DFT (LDA) predicts that WTi (No. 129) has a cell volume per atom of 15.5 A^3/atom. PET-OMat-S (machine-learned potential) gives InBAl2Sb4 (No. 82) a softest optical mode frequency at q = 0 (negative if unstable) of 58.94 cm⁻¹.